First-principles data

reaction Ru(EtCp)(dmpd)* → Ru(cyclo[C(CHCH3)CHCHCHCH])(dmpd)* + H* on Ru(0001) precovered with 1.3 dmpd per nm², 1.59 nm² cell, dmpd: 2,4-dimethylpentadienyl by harmonic transition-state theory on r²SCAN+rVV10//rev-vdW-DF2 (remark: the same calculation in rev-vdW-DF2 missed its lab check on clean surfaces' barriers; any barrier to entering the layer is left out; may be too fast, as any rise to the separated fragments isn't counted) -> decadic logarithm of the reactive sticking coefficient at 300 °C in the absence of blocking by the layer 0.0
Hf3Si2 (P4/mbm, No. 127), structure optimized with r2SCAN by r²SCAN + spin-orbit coupling + Boltzmann transport with a constant mean free path (remark: the same calculation in r2SCAN missed its lab check) -> 295 K Hall concentration (unsigned, from the mean Hall coefficient) 5.22 ×10²² cm⁻³, μ_Hall/ℓ (T = 295 K, MFP ℓ in nm) 0.789 cm²/Vs
fluorinated silica glass (SiOF) at 7 at.% F (simulated as Si36F8O68), one HCl molecule by transition-state theory on r²SCAN+rVV10 (remark: not checked against measurements; the glass is a bond-switching model; may hold only below about 10^5 Pa; uncertain by an order of magnitude or more; a real film may be far more permeable) -> lg P at 25 °C (permeability P in mol/(m·s·Pa), dilute permeant, median over 5 cells) -25.9
polar orthorhombic (Pca21) HfO2 with Ce on 12.5% of the cation sites, with the dopants clustered on neighbouring sites, stress-free, Hf28Ce4O64 cell, single domain, axis 1 the long one and 3 along the polarization as counted from fluorite by GGA-PBEsol (remark: not checked against measurements) -> C11 358 GPa, C22 385 GPa, C33 377 GPa, C23 135 GPa, C13 121 GPa, C12 147 GPa
gaseous RhMeCl, name: chloro(methyl)rhodium by ωB97X-D3(BJ) -> ZPE 0.996 eV, lowest harmonic wavenumber ν̃_min 98 cm^-1, harmonic wavenumber of the highest-frequency mode 3156 cm^-1
amorphous In-Ga-Zn oxide (In:Ga:Zn = 4:1:1), O atom (bonded to 3 In and 1 Ga at 1.99 to 2.24 Å), defect-free, quenched sample 4 by LAK on r²SCAN geometries (remark: such values missed their lab check; a learned potential made the glass) -> C_Q (e²qQ/h) of ¹⁷O 2.85 MHz
surface vacancy on fcc Al(210), unreconstructed by r²SCAN (remark: not checked against measurements; this ideal face wouldn't be stable in equilibrium) -> formation energy referenced to the bulk 0.02 eV
C (Fd-3m, No. 227), C_i–H_i complex, charge 0, spin 1/2, about Cs symmetry, nucleus: C with 4 C at 1.50 to 1.56 Å, 2.21 Å from the atom with the most spin, mean of 2 alike by DD-PBE0 on HSE06 geometries -> isotropic HFCC for ¹³C 39.4 MHz, b(¹³C) (where A∥ = a + 2b) 3.60 MHz, N↑ − N↓ in the atom's Voronoi cell 0.031 electrons
zinc-blende ZnSe (F-43m), Sn on Se's site, with the pure elements as reservoirs by HSE06 (remark: not checked against measurements) -> E_form at the VBM (q = -1) 6.13 eV, E_form at the VBM (q = -2) 8.44 eV
HN(CH3)2(ads) → N(CH3)2(ads) + H(ads) on Al-terminated θ-phase CuAl2(001) by harmonic transition-state theory on optB88-vdW//rev-vdW-DF2 (remark: the same calculation in rev-vdW-DF2 missed its lab check on barriers) -> log10 of the forward rate coefficient in s⁻¹ at 200 °C 6.1, log10 of the forward rate coefficient in s⁻¹ at 300 °C 7.3, log10 of the forward rate coefficient in s⁻¹ at 400 °C 8.2, 300 °C reverse rate constant per site at unit coverages, log10(k/s⁻¹) 5.6, log10 of the reactive sticking coefficient at 300 °C -0.1
amorphous GaZnO_x (Ga/Zn = 1/1), Zn atom (bonded to 5 O at 1.94 to 2.33 Å), quenched structure 2, no defects by HSE06 on r²SCAN geometries (remark: such values missed their lab check; a learned potential made the glass) -> ⁶⁷Zn NMR quadrupolar coupling parameter C_Q 35.1 MHz
O vacancy near the SiO2/strained-Si0.75Ge0.25(001) interface, strain set by Si, 0.9 Å into the Si0.75Ge0.25 from interface 1, total charge 0, reaction: Si-Si + HF → Si-F + H-Si by r²SCAN + harmonic transition-state theory (remark: one path at one site in one model; the reactants have a lower arrangement; only H's modes are counted, with one too many at the saddle; no tunnelling; not checked against measurements) -> ratio of forward rate constants for H and D, k_f(H)/k_f(D), at 125 °C 2.0, ratio of forward rate constants for H and D, k_f(H)/k_f(D), at 400 °C 1.5
α-quartz SiO2(0001) with 9.7 geminal silanols per nm², ordered monolayer of the silanetriol C2H8O3Si (O-H* + R-Si(OH)3 → O-Si(OH)2R* + H2O, R = ethyl), 3.25 molecules per nm², 2 per cell by BEEF-vdW on rev-vdW-DF2 geometries (remark: not checked against measurements; the silanes aren't cross-linked) -> energy of reaction per attached molecule starting from the unfunctionalised substrate and the gas (negative if downhill) -0.34 eV
Langmuir–Hinshelwood reaction of Ta(NH)Br3* with H* yielding Ta(NH)Br2* and HBr* on N-terminated epsilon-TaN(10-11) by harmonic transition-state theory on RPBE//rev-vdW-DF2 (remark: the path may rise further; only an estimate, as no saddle converged) -> log10 k_fwd (s⁻¹ per site, unit coverages) at 200 °C -25.9, log10 k_fwd (s⁻¹ per site, unit coverages) at 300 °C -18.6, log10 k_fwd (s⁻¹ per site, unit coverages) at 400 °C -13.4, 300 °C reverse rate constant per site at unit coverages, log10(k/s⁻¹) -8.2
bare Cu(111), reaction Hf(NMe2)4 → Hf(NMe2)3* + NMe2* (Hf(NMe2)4 = tetrakis(dimethylamido)hafnium) at a full inhibitor layer of 3-hexyne (bound by hexyne → C6H9* + ½ H2; 2.7 per nm²), 1.48 nm² cell by r²SCAN+rVV10 (remark: an unconfirmed saddle) -> Bader partial charge on the reacting Hf atom in the transition-state structure 2.37 e, Bader partial charge on the reacting N atom in the transition-state structure -1.07 e
the reaction Rh(Me-amd)(CO)* → Rh(CO)* + Me-amd* on Rh(111), Me-amd: N,N'-dimethylacetamidinate by r²SCAN+rVV10//rev-vdW-DF2 (remark: the same calculation in rev-vdW-DF2 missed its lab check; the slab's lower magnetic state isn't used) -> reaction barrier measured from the adsorbed reactant 0.62 eV
TiSi2 (Fddd, No. 70), Al_Ti, chemical potentials bounded by the elemental phases or spontaneous vacancy formation, competing compounds not considered by r²SCAN (remark: not checked against measurements) -> Al impurity formation energy in the Ti-rich limit, referenced to bulk Al 3.17 eV, Al impurity formation energy in the Si-rich limit, referenced to bulk Al 1.59 eV
Al substituting for Ni at the asymmetric 52.2° grain boundary (3 -4 0)/(2 -11 10) (Σ75) in CsCl-type NiAl, lowest arrangement found, 6.5 antisite atoms per nm² by PBEsol + Landauer transport (remark: the same calculation in r2SCAN missed its lab check on pure metals' clean boundaries; may depend on the cell's size; may not be converged) -> area-normalized resistance 0.932 fΩ m², mean electron reflection probability for incidence from the (3 -4 0) grain 48.9 %, mean electron reflection probability for incidence from the (2 -11 10) grain 49.3 %, G/A (Landauer) 0.5266 ×10¹⁵ S/m²
Hf2Si (I4/mcm, No. 140) by rev-vdW-DF2 -> ΔH_f -0.72 eV per atom; vs experimental value: formation enthalpy -190 kJ/mol (298 K)
atomic N adsorbed on 4H-SiC(0001), with one H on each top Si atom, 1.02/nm² coverage by rev-vdW-DF2//r²SCAN+rVV10 (remark: not checked against measurements; at best metastable, as a reacted form is lower in r2SCAN+rVV10; a bond of the surface opens) -> E_ads (negative for stable adsorption) -2.11 eV, E(adsorbate/surface) − E(surface) − ½E(N2) 3.05 eV
the gas-phase reaction Mo2O4Br4 → 2 MoO2Br2 by rev-vdW-DF2//PBE0-D3(BJ) (remark: not checked against measurements) -> dissociation enthalpy (T = 298 K) 16.6 kJ/mol
wurtzite GaN (P63mc), interstitial Pt, in its lowest form at each charge by HSE06 (remark: not checked against measurements) -> defect relaxation volume for q = 0 22.8 Å³, slope of the defect formation energy versus biaxial strain in the (001) plane (tensile positive) for charge state 0 -475 meV/%, strain derivative of the defect formation energy for uniaxial stress along [100] (tensile strain positive), charge state 0, minimum over defect orientations -192 meV/%, dE_f/dε for uniaxial stress ∥ [100] (ε > 0 in tension, q = 0, max. over orientations) -101 meV/%
zincblende GaAs (F-43m, No. 216), H_i, lowest-energy configuration for each charge state by DD-r²SCAN -> relaxation volume of the defect with charge -1, electron chemical potential at the VBM 3.1 Å³, relaxation volume in charge state -1 with the Fermi level at the conduction band minimum -15.0 Å³, change in formation energy per unit tensile biaxial strain in the (001) plane for charge state -1 with the Fermi level at the valence band maximum -17 meV/%, strain derivative of the defect formation energy for uniaxial stress along [110] (tensile strain positive), charge state -1, E_F at the VBM, minimum over defect orientations -12 meV/%, maximum strain derivative of the defect formation energy over orientations, uniaxial tension along [110], charge state -1, Fermi level at the VBM -4 meV/%
aqueous [In(HS)(H2O)5]²⁺, octahedral, singlet; ligand, in any protonation state: sulfide by B3LYP-D4/C-PCM with 12 explicit outer waters -> mean bond length from In to HS 2.498 Å, average In–O distance to the coordinated water molecules 2.245 Å, number of hydrogen bonds donated to outer-sphere water molecules 10, number of hydrogen bonds accepted from outer-sphere water molecules 4
a-InGaZnO (In:Ga:Zn = 4:2:3) with one O atom replaced by N, oxygen position formerly bound to one zinc (1.90 Å) and two indium atoms (2.05, 2.19 Å) by HSE06 (remark: a learned potential made the glass; not checked against measurements, and a related check on crystals missed; the RPA puts such levels lower in energy; one site in one model; may include the glass's own relaxation) -> (+1/−1) thermodynamic transition level below the conduction band edge 0.54 eV
ordered Hf0.5Zr0.5O2 (Pc, No. 7), V_Zr, μ_tot(q = 0) = 0 μB, μ_tot(q = -1) = 1 μB by DD-r²SCAN (remark: the same atoms are lower as another defect; a lower electronic state was found; one vibration describes it poorly; the carrier changes its orbital on the way; such barriers missed their lab check, and real ones can be far lower) -> ΔE_b for e⁻ capture (Marcus), initial charge state 0 0.11 eV
OH/NH-covered β-Si3N4(0001), with 6.0 OH nm⁻² and 6.0 NH nm⁻², reaction O-H* + HfCp2Me2 → O-Hf(C5H5)2Me* + CH4 (HfCp2Me2 = bis(cyclopentadienyl)dimethylhafnium), cell footprint 1.50 nm², gas pressure set to 10 Pa by transition-state theory on rev-vdW-DF2//r²SCAN+rVV10 (remark: this method missed its lab check on sticking probabilities; the slab has a lower form) -> lg(r_net / s⁻¹) per site, competing pathways excluded, T = 150 °C 0.7, lg(r_net / s⁻¹) per site, competing pathways excluded, T = 250 °C 0.2, lg(r_net / s⁻¹) per site, competing pathways excluded, T = 350 °C -0.1, lg(r_net / s⁻¹) per site, competing pathways excluded, T = 450 °C -0.3
gaseous InF3⁻, doublet, anion of: indium trifluoride by ωB97X-D3(BJ) -> In–F distance (center to ligand) 2.024 Å, fluorine–indium–fluorine angle 106 deg
CHCCHCH(C)O(a) → CHCCH(a) + CCHO(a) on the molybdenum (111) surface by optB88-vdW//rev-vdW-DF2 (remark: not checked against measurements) -> reaction energy at infinite separation of the adsorbed species -0.71 eV
SiH adsorbed on Si-terminated PtSi(011) (axes b < a < c) by RPBE//rev-vdW-DF2 (remark: the same calculation in rev-vdW-DF2 missed its lab check) -> E_f (vs. SiH4(g), H2(g)) 0.08 eV
amorphous In-Ga-Zn oxide (In:Ga:Zn = 2:2:1), Ga atom (bonded to 4 O; 2.32 Å from the defect) at interstitial H (charge +1; as a hydroxyl; nearest metals Ga at 2.3 Å, Ga at 2.4 Å, Ga at 2.6 Å, Zn at 2.7 Å and In at 2.7 Å) by r²SCAN (remark: such values missed their lab check; a learned potential made the glass) -> ⁷¹Ga C_Q 19.3 MHz, EFG asymmetry parameter η 0.42
SiH2OH(a) → SiH2(a) + OH(a) on the tungsten (110) surface by RPBE//rev-vdW-DF2 (remark: not checked against measurements) -> reaction energy at infinite separation of the adsorbed species 0.06 eV